| Formula | Space group | Functional | Result |
|---|---|---|---|
| Ag2Al2O3S | Pc | HSE06 | density ρ 4.915 g/cm3; average distance from each atom to its closest neighbor 1.993 Å; lattice parameter a 5.910 Å; cell length b 5.347 Å; unit-cell edge length c 8.925 Å; β (conventional cell) 123.1 degrees |
| ScV2N3 | Immm | r2SCAN | density ρ 5.555 g/cm3; average distance from each atom to its closest neighbor 2.058 Å; lattice parameter a 2.959 Å; cell length b 4.222 Å; unit-cell edge length c 9.038 Å; mean distance between the vanadium site and the 6 closest atoms 2.097 Å |